Q: What does r2SCAN ΔSCF give for F<sub>O</sub>-Ga<sub>Hf</sub> in ordered Hf<sub>0.5</sub>Zr<sub>0.5</sub>O<sub>2</sub> (Pc, monoclinic) (polar orthorhombic phase, Hf and Zr in alternate (001) planes, charge 0, on the O site with 2 Hf at 2.04 to 2.13 Å and 1 Zr at 2.17 Å, atom: Ga with 6 O at 1.91 to 2.44 Å and 1 F at 2.42 Å, part of the defect) (remark: such values missed their lab check, which had only other elements)?
A: The Ga 2p core-level shift with respect to Ga_Hf in the -1 charge state is 0.31 eV, the Ga 2p BE shift due to initial-state effects, relative to the Ga-on-Hf defect at q = -1 is 0.29 eV and the final-state contribution to the Ga 2p core-level shift relative to Ga on the Hf site in charge state -1 is 0.02 eV.

Q: What does LAK ΔSCF on r2SCAN geometries give for a Ga atom (neighbours O at 1.81, 1.87, 1.90 and 1.93 Å; nearest metal Zn at 2.94 Å; 3.75 Å from the defect) at an O vacancy (charge +2; the missing O was bonded to 1 In and 2 Ga; nearest metals In at 2.0 Å, Ga at 2.7 Å, Ga at 3.0 Å, Ga at 3.2 Å and Ga at 3.7 Å) in low-density amorphous InGaZnO<sub>4</sub> (4.75 g/cm³) (remark: not checked against measurements; a learned potential made the glass; includes a lasting rearrangement of the glass; without the cell's charged background, about 0.2 eV higher per unit of positive charge)?
A: The Ga 2p core-level binding energy shift relative to the Ga average in the defect-free film is 0.04 eV.

Q: What does HSE06 ΔSCF on r2SCAN geometries give for a Ga atom (with a share of the trapped electrons; neighbours O at 1.89, 1.91 and 1.94 Å; nearest metal Zn at 2.93 Å; 2.48 Å from the defect) at interstitial H (charge -1; as a hydroxyl; nearest metals Ga at 2.5 Å, In at 2.5 Å, In at 2.6 Å, In at 2.7 Å and Zn at 2.8 Å) in amorphous InGaZnO_x (In/Ga/Zn molar ratio 1/1/4) (remark: not checked against measurements; a learned potential made the glass; it may ionize in a larger cell; metals trap two of the electrons, and in HSE06 such forms are almost never as stable as charge +1; includes a lasting rearrangement of the glass; without the cell's charged background, about 0.2 eV higher per unit of positive charge)?
A: The Ga 2p core-level binding energy shift relative to the Ga average in the defect-free film is -1.37 eV.

Q: What does HSE06 ΔSCF on r2SCAN geometries give for a Ga atom (with a share of the trapped electrons; neighbours O at 1.90, 1.91 and 1.96 Å; nearest metal Ga at 2.49 Å; 1.59 Å from the defect) at an O vacancy holding one H (charge -1; as H on metal; the missing O was bonded to 3 Ga; nearest metals Ga at 1.6 Å, Ga at 1.6 Å, Ga at 2.1 Å, Ga at 3.3 Å and Ga at 3.4 Å) in Ga<sub>2</sub>O<sub>3</sub> (amorphous) (remark: not checked against measurements; a learned potential made the glass; metals trap two of the electrons, and in HSE06 such forms are almost never as stable as charge +1; without the cell's charged background, about 0.2 eV higher per unit of positive charge)?
A: The Ga 2p core-level binding energy shift relative to the Ga average in the defect-free film is -0.33 eV.

Task: estimate the r2SCAN ΔSCF result for a Ga atom (neighbours O at 1.86, 1.90 and 1.99 Å; H at 1.57 Å; nearest metal Ga at 3.06 Å; 1.57 Å from the defect) at an O vacancy holding two H (charge 0; as two H on metals; the missing O was bonded to 3 Ga; nearest metals Ga at 1.6 Å, Ga at 2.2 Å, Ga at 3.1 Å, Zn at 3.2 Å and Ga at 3.3 Å) in amorphous Ga-Zn mixed oxide with a molar Ga-to-Zn ratio of 2:1 (remark: not checked against measurements; a learned potential made the glass).
Answer: Ga 2p core-level binding energy shift relative to the Ga average in the defect-free film 0.06 eV

Task: estimate the HSE06 ΔSCF on r2SCAN geometries result for a Ga atom (neighbours O at 1.80, 1.85, 1.86 and 1.87 Å; nearest metal Zn at 2.72 Å) in amorphous Ga-Zn mixed oxide with a molar Ga-to-Zn ratio of 1:2 (undefected host, quenched structure no. 2) (remark: not checked against measurements; a learned potential made the glass).
Answer: Ga 2p core-level binding energy shift relative to the Ga average in the defect-free film -0.61 eV

Q: What does HSE06 ΔSCF on r2SCAN geometries give for a Ga atom (with a share of the trapped electrons; neighbours O at 1.88, 1.90 and 1.94 Å; nearest metal Ga at 2.41 Å; 4.46 Å from the defect) at interstitial H (charge -1; as a hydroxyl; nearest metals Ga at 2.4 Å, Ga at 2.5 Å, Zn at 2.5 Å, Ga at 2.7 Å and Ga at 2.9 Å) in amorphous Ga-Zn mixed oxide with a molar Ga-to-Zn ratio of 1:1 (remark: not checked against measurements; a learned potential made the glass; metals trap two of the electrons, and in HSE06 such forms are almost never as stable as charge +1; includes a lasting rearrangement of the glass; without the cell's charged background, about 0.2 eV higher per unit of positive charge)?
A: The Ga 2p core-level binding energy shift relative to the Ga average in the defect-free film is -0.15 eV.

Task: estimate the LAK ΔSCF on r2SCAN geometries result for a Ga atom (with a share of the trapped electrons; neighbours O at 1.88, 1.92 and 1.99 Å; nearest metal Zn at 2.55 Å; 1.58 Å from the defect) at an O vacancy holding one H (charge -1; as H on metal; the missing O was bonded to 1 Ga and 2 Zn; nearest metals Zn at 1.6 Å, Ga at 1.6 Å, Zn at 2.2 Å, Zn at 2.6 Å and In at 3.3 Å) in amorphous InGaZnO_x (In/Ga/Zn molar ratio 2/1/1) (remark: not checked against measurements; a learned potential made the glass; the structure isn't a minimum in HSE06; it may ionize in a larger cell; metals trap two of the electrons, and in HSE06 such forms are almost never as stable as charge +1; without the cell's charged background, about 0.2 eV higher per unit of positive charge).
Answer: Ga 2p core-level binding energy shift relative to the Ga average in the defect-free film -0.76 eV

Q: What does HSE06 ΔSCF give for a Ga atom (bonded to 4 O at 1.81 to 1.88 Å; 0.7 Å into the amorphous InGaZnO4 from the interface) in a stack of amorphous InGaZnO<sub>4</sub> with an amorphous SiO<sub>2</sub> overlayer (remark: atoms' shifts narrowly missed their lab check; one small model of the interface)?
A: The Ga 2p CLS vs. mean BE inside a-InGaZnO<sub>4</sub> is 0.98 eV.

Q: What does r2SCAN ΔSCF give for a Ga atom (with a share of the trapped electrons; neighbours O at 1.83, 1.89 and 1.91 Å; nearest metal In at 2.92 Å; 1.68 Å from the defect) at an O vacancy (charge 0; the missing O was bonded to 1 In and 2 Ga; nearest metals In at 1.6 Å, Ga at 1.7 Å, Ga at 2.9 Å, In at 3.1 Å and Zn at 3.4 Å) in amorphous InGaZnO_x (In/Ga/Zn molar ratio 1/2/1) (remark: not checked against measurements; a learned potential made the glass; includes a lasting rearrangement of the glass)?
A: The Ga 2p core-level binding energy shift relative to the Ga average in the defect-free film is -0.49 eV.

Task: estimate the HSE06 ΔSCF result for a Ga atom (bonded to 3 As at 2.37 to 2.42 Å; 3.3 Å from the defect's centre; 3.9 Å into the In0.5Ga0.5As from the interface) at an As vacancy (charge +3; 1.9 Å into the In0.5Ga0.5As from the interface) in a stack of Al<sub>2</sub>O<sub>3</sub> film on a cation-terminated (001) In<sub>0.5</sub>Ga<sub>0.5</sub>As substrate (remark: atoms' shifts narrowly missed their lab check; one small model of the interface; the alloy is an ordered stand-in; includes a wider rearrangement of the stack; a bond of the stack has broken).
Answer: shift in the gallium 2p core-electron binding energy from its mean inside the pristine In<sub>0.5</sub>Ga<sub>0.5</sub>As 0.97 eV

Task: estimate the r2SCAN ΔSCF result for a Ga atom (neighbours O at 1.89, 1.90, 1.91 and 1.96 Å; H at 1.68 Å; nearest metal Zn at 3.04 Å; 1.68 Å from the defect) at interstitial H (charge -1; as H on metal; nearest metals Ga at 1.7 Å, In at 1.9 Å, Zn at 2.2 Å, Ga at 3.0 Å and In at 3.4 Å) in amorphous InGaZnO_x (In/Ga/Zn molar ratio 3/1/2) (remark: not checked against measurements; a learned potential made the glass; the structure isn't a minimum in HSE06; usually not the lowest form at this charge; without the cell's charged background, about 0.2 eV higher per unit of positive charge).
Answer: Ga 2p core-level binding energy shift relative to the Ga average in the defect-free film -0.01 eV

Task: estimate the HSE06 ΔSCF result for a Ga atom (bonded to 2 O at 1.82 to 1.88 Å and 2 As at 2.39 to 2.42 Å; 0.8 Å into the GaAs from the interface) in a stack of HfO<sub>2</sub>/GaAs(001) stack (Ga-terminated substrate) (remark: atoms' shifts narrowly missed their lab check; one small model of the interface).
Answer: Ga 2p CLS vs. mean BE inside GaAs 0.01 eV

Task: estimate the r2SCAN ΔSCF on HSE06 geometries result for a Ga atom (bonded to 3 N at 1.86 to 1.88 Å; 0.0 Å from the defect's centre; 1.1 Å into the GaN from the interface at the Ga face (0001) of GaN) at a Ga dangling bond (backed by three N) (charge +1; 1.1 Å into the GaN from the interface at the Ga face (0001) of GaN) in a stack of Si<sub>3</sub>N<sub>4</sub>/GaN system (polar GaN orientations) (remark: atoms' shifts narrowly missed their lab check; one small model of the interface).
Answer: shift in the gallium 2p core-electron binding energy from its mean inside the pristine GaN 1.24 eV

Task: estimate the PBEsol ΔSCF on r2SCAN geometries result for a F<sub>N</sub> center in hexagonal gallium(III) nitride (charge +2, atom: Ga with 3 N at 1.88 to 1.89 Å and 1 F at 2.20 Å, 2.2 Å from the defect) (remark: such values missed their lab check, which had only other elements).
Answer: binding-energy shift of the Ga 2p photoemission peak from its position in the defect-free material 1.52 eV

Q: What does LAK ΔSCF on r2SCAN geometries give for a Ga atom (with a share of the trapped electrons; neighbours O at 1.86, 1.89 and 1.94 Å; nearest metal In at 2.71 Å; 1.7 Å from the defect) at an O vacancy (charge 0; the missing O was bonded to 3 In and 1 Ga; nearest metals In at 1.7 Å, Ga at 1.7 Å, In at 2.6 Å, In at 2.8 Å and In at 3.5 Å) in amorphous InGaZnO_x (In/Ga/Zn molar ratio 3/1/1) (remark: not checked against measurements; a learned potential made the glass)?
A: The Ga 2p core-level binding energy shift relative to the Ga average in the defect-free film is -0.52 eV.

Task: estimate the HSE06 ΔSCF on r2SCAN geometries result for a Ga atom (neighbours O at 1.88, 1.95, 1.96 and 2.21 Å; H at 1.53 Å; nearest metal Ga at 3.05 Å; 1.53 Å from the defect) at an O vacancy holding two H (charge 0; as two H on metals; the missing O was bonded to 1 In and 2 Ga; nearest metals Ga at 2.1 Å, Ga at 2.4 Å, In at 2.5 Å, Ga at 2.9 Å and Ga at 3.3 Å) in amorphous InGaZnO_x (In/Ga/Zn molar ratio 1/4/1) (remark: not checked against measurements; a learned potential made the glass).
Answer: Ga 2p core-level binding energy shift relative to the Ga average in the defect-free film -0.57 eV

Task: estimate the LAK ΔSCF on r2SCAN geometries result for a Ga atom (neighbours O at 1.87, 1.92, 1.98 and 2.00 Å; H at 1.68 Å; nearest metal Ga at 2.95 Å; 1.68 Å from the defect) at an O vacancy holding two H (charge 0; as two H on metals; the missing O was bonded to 1 In and 3 Ga; nearest metals Ga at 2.1 Å, Ga at 2.1 Å, In at 2.3 Å, Ga at 2.8 Å and In at 3.5 Å) in amorphous In-Ga mixed oxide with a molar In-to-Ga ratio of 1:5 (remark: not checked against measurements; a learned potential made the glass).
Answer: Ga 2p core-level binding energy shift relative to the Ga average in the defect-free film -0.34 eV

Q: What does LAK ΔSCF on r2SCAN geometries give for a Ga atom (neighbours O at 1.86, 1.89 and 1.89 Å; H at 1.53 Å; nearest metal In at 3.00 Å; 1.53 Å from the defect) at an O vacancy holding two H (charge 0; as two H on metals; the missing O was bonded to 1 In and 2 Ga; nearest metals Ga at 1.8 Å, In at 2.2 Å, Ga at 2.5 Å, Ga at 2.9 Å and Ga at 3.5 Å) in amorphous In-Ga mixed oxide with a molar In-to-Ga ratio of 3:1 (remark: not checked against measurements; a learned potential made the glass)?
A: The Ga 2p core-level binding energy shift relative to the Ga average in the defect-free film is -0.73 eV.

Task: estimate the r2SCAN ΔSCF result for a Ga atom (with a share of the trapped electrons; neighbours O at 1.86, 1.90 and 1.96 Å; nearest metal In at 2.72 Å; 3.88 Å from the defect) at interstitial H (charge -1; as a hydroxyl; nearest metals Zn at 2.4 Å, In at 2.5 Å, In at 2.5 Å, In at 2.6 Å and In at 2.9 Å) in amorphous InGaZnO_x (In/Ga/Zn molar ratio 2/3/1) (remark: not checked against measurements; a learned potential made the glass; metals trap two of the electrons, and in HSE06 such forms are almost never as stable as charge +1; includes a lasting rearrangement of the glass; without the cell's charged background, about 0.2 eV higher per unit of positive charge).
Answer: Ga 2p core-level binding energy shift relative to the Ga average in the defect-free film -0.84 eV

Task: estimate the HSE06 ΔSCF on r2SCAN geometries result for a Ga atom (neighbours O at 1.81, 1.81, 1.85 and 1.94 Å; nearest metal Ga at 2.99 Å; 1.97 Å from the defect) at an O vacancy (charge +2; the missing O was bonded to 2 In and 1 Ga; nearest metals Ga at 2.0 Å, Ga at 2.4 Å, In at 2.4 Å, In at 3.0 Å and Ga at 3.0 Å) in amorphous In-Ga-Zn oxide (In:Ga:Zn = 1:3:2) (remark: not checked against measurements; a learned potential made the glass; includes a lasting rearrangement of the glass; without the cell's charged background, about 0.2 eV higher per unit of positive charge).
Answer: Ga 2p core-level binding energy shift relative to the Ga average in the defect-free film 0.74 eV

Task: estimate the HSE06 ΔSCF on r2SCAN geometries result for the nearest metal to an H on metal at an O vacancy holding two H (charge +2) in amorphous In-Ga oxide (In:Ga = 1:1) (remark: not checked against measurements; a learned potential made the glass; without the cell's charged background, about 0.2 eV higher per unit of positive charge; some sites aren't minima in HSE06).
Answer: mean Ga 2p core-level binding-energy shift over 4 Ga sites (relative to the Ga mean in the defect-free film) 0.35 eV, lower end of the range of Ga 2p binding-energy shifts ΔE<sub>b</sub> at 4 Ga sites (zero at the Ga mean of the film without defects) 0.15 eV and ΔBE(Ga 2p) relative to the Ga mean in the defect-free film (max of 4 Ga sites) 0.84 eV

Task: estimate the r2SCAN ΔSCF result for Ga<sub>Al</sub>-V<sub>O</sub> in corundum (aluminium oxide) (charge 0, atom: Ga with 4 O at 1.96 to 2.23 Å, part of the defect) (remark: such values missed their lab check, which had only other elements).
Answer: Ga 2p core-level shift with respect to Ga_Al in the 0 charge state -0.44 eV, Ga 2p BE shift due to initial-state effects, relative to the Ga-on-Al defect at q = 0 0.07 eV and final-state contribution to the Ga 2p core-level shift relative to Ga on the Al site in charge state 0 -0.51 eV

Task: estimate the HSE06 ΔSCF result for a Ga atom (bonded to 5 O at 1.82 to 2.03 Å; 4.1 Å from the defect's centre; 2.2 Å into the amorphous InGa3Zn2O8 from the interface) at C on O's site with added H (charge +4; spin moment 1 μB; 1.0 Å into the amorphous InGa3Zn2O8 from the interface) in a stack of amorphous HfO2 on amorphous InGa3Zn2O8 (remark: atoms' shifts narrowly missed their lab check; one small model of the interface; the mean of any spin-split line; includes a wider rearrangement of the stack; atoms move off their sites; a lower structure may be missing).
Answer: core-level shift (CLS) of Ga 2p from its mean binding energy inside the pristine (defect-free) amorphous InGa<sub>3</sub>Zn<sub>2</sub>O<sub>8</sub> -0.01 eV

Q: What does HSE06 ΔSCF on r2SCAN geometries give for a Ga atom (neighbours O at 1.84, 1.85 and 1.87 Å; H at 1.56 Å; nearest metal Ga at 2.96 Å; 1.56 Å from the defect) at an O vacancy holding two H (charge 0; as two H on metals; the missing O was bonded to 4 Ga; nearest metals Ga at 1.6 Å, Ga at 2.1 Å, Ga at 2.3 Å, Ga at 2.3 Å and Ga at 3.2 Å) in amorphous In-Ga mixed oxide with a molar In-to-Ga ratio of 1:2 (remark: not checked against measurements; a learned potential made the glass)?
A: The Ga 2p core-level binding energy shift relative to the Ga average in the defect-free film is -0.17 eV.

Task: estimate the LAK ΔSCF on r2SCAN geometries result for a Ga atom (neighbours O at 1.83, 1.84, 1.84 and 1.90 Å; nearest metal In at 3.06 Å) in amorphous In-Ga-Zn oxide (In:Ga:Zn = 5:1:6) (defect-free, quenched sample 3) (remark: not checked against measurements; a learned potential made the glass).
Answer: Ga 2p core-level binding energy shift relative to the Ga average in the defect-free film -0.17 eV

Task: estimate the LAK ΔSCF on r2SCAN geometries result for a Ga atom (neighbours O at 1.87, 1.90, 1.92 and 2.01 Å; H at 1.78 Å; nearest metal Ga at 3.13 Å; 1.78 Å from the defect) at an O vacancy holding one H (charge -1; as H on metal; the missing O was bonded to 1 In and 2 Ga; nearest metals Zn at 1.7 Å, In at 1.8 Å, In at 2.3 Å, In at 2.4 Å and Ga at 3.5 Å) in amorphous InGaZnO_x (In/Ga/Zn molar ratio 4/1/1) (remark: not checked against measurements; a learned potential made the glass; metals trap two of the electrons, and in HSE06 such forms are almost never as stable as charge +1; without the cell's charged background, about 0.2 eV higher per unit of positive charge).
Answer: Ga 2p core-level binding energy shift relative to the Ga average in the defect-free film -0.12 eV

Task: estimate the r2SCAN ΔSCF result for the nearest metal to an H on metal at an O vacancy holding two H (charge +2) in amorphous InGaZnO_x (In/Ga/Zn molar ratio 1/3/6) (remark: not checked against measurements; a learned potential made the glass; without the cell's charged background, about 0.2 eV higher per unit of positive charge; some sites aren't minima in HSE06; some sites include a lasting rearrangement of the glass).
Answer: mean Ga 2p core-level binding-energy shift over 4 Ga sites (relative to the Ga mean in the defect-free film) 0.40 eV, lower end of the range of Ga 2p binding-energy shifts ΔE<sub>b</sub> at 4 Ga sites (zero at the Ga mean of the film without defects) 0.13 eV and ΔBE(Ga 2p) relative to the Ga mean in the defect-free film (max of 4 Ga sites) 0.67 eV

Q: What does LAK ΔSCF on r2SCAN geometries give for a Ga atom (neighbours O at 1.82, 1.83 and 1.89 Å; H at 1.72 Å; nearest metal Ga at 3.03 Å; 1.72 Å from the defect) at an O vacancy holding one H (charge +1; as H on metal; the missing O was bonded to 1 Ga and 2 Zn; nearest metals Ga at 1.9 Å, Zn at 2.0 Å, Zn at 2.3 Å, In at 3.0 Å and Ga at 3.4 Å) in amorphous InGaZnO_x (In/Ga/Zn molar ratio 5/1/3) (remark: not checked against measurements; a learned potential made the glass; without the cell's charged background, about 0.2 eV higher per unit of positive charge)?
A: The Ga 2p core-level binding energy shift relative to the Ga average in the defect-free film is 0.72 eV.

Task: estimate the PBEsol ΔSCF on HSE06 geometries result for a Ga atom (bonded to 3 N at 1.87 to 1.90 Å; 2.2 Å from the defect's centre; 1.3 Å into the Al0.25Ga0.75N from the interface at the Ga face (0001) of Al0.25Ga0.75N) at an O vacancy (charge +2; 0.8 Å into the amorphous Al2O3 from the interface at the Ga face (0001) of Al0.25Ga0.75N) in a stack of Al2O3 on Al0.25Ga0.75N(0001) (remark: atoms' shifts narrowly missed their lab check; one small model of the interface; the glass has partly ordered).
Answer: shift in the gallium 2p core-electron binding energy from its mean inside the pristine Al<sub>0.25</sub>Ga<sub>0.75</sub>N 1.46 eV, initial-state part of ΔE<sub>B</sub>(Ga 2p) w.r.t. the mean E<sub>B</sub> of interior sites in Al<sub>0.25</sub>Ga<sub>0.75</sub>N with the defect absent 1.47 eV and final-state contribution to the Ga 2p binding-energy shift relative to the mean line inside defect-free Al<sub>0.25</sub>Ga<sub>0.75</sub>N -0.01 eV

Q: What does r2SCAN ΔSCF give for a Ga atom (with a share of the trapped electrons; neighbours O at 1.86, 1.88 and 1.98 Å; nearest metal Ga at 2.38 Å; 1.7 Å from the defect) at an O vacancy holding one H (charge -1; as H on metal; the missing O was bonded to 2 Ga and 2 Zn; nearest metals Ga at 1.4 Å, Ga at 1.7 Å, Ga at 2.1 Å, Ga at 3.0 Å and Ga at 3.6 Å) in amorphous Ga-Zn mixed oxide with a molar Ga-to-Zn ratio of 5:1 (remark: not checked against measurements; a learned potential made the glass; metals trap two of the electrons, and in HSE06 such forms are almost never as stable as charge +1; without the cell's charged background, about 0.2 eV higher per unit of positive charge)?
A: The Ga 2p core-level binding energy shift relative to the Ga average in the defect-free film is -0.50 eV.

Q: What does HSE06 ΔSCF on r2SCAN geometries give for a random atom in amorphous InGaZnO_x (In/Ga/Zn molar ratio 10/1/1) (pristine structure) (remark: not checked against measurements; a learned potential made the glass)?
A: The average Ga 2p binding energy shift of 8 sites with respect to the Ga average in the defect-free film is 0.10 eV, the Ga 2p core-level binding energy shift relative to the Ga average in the defect-free film (minimum over 8 sites) is -0.08 eV, the Ga 2p chemical shift with respect to the average Ga 2p binding energy in the defect-free film, highest of 8 sites is 0.46 eV, the 1-sigma scatter of the gallium 2p core-electron binding energy shift (ΔCEBE) across 8 sites is 0.19 eV, the avg. ΔBE(Ga 2p) (4 sites bonded to 4 O, vs. mean Ga BE of the defect-free film) is 0.20 eV and the avg. ΔBE(Ga 2p) (4 sites bonded to 5 O, vs. mean Ga BE of the defect-free film) is 0.00 eV.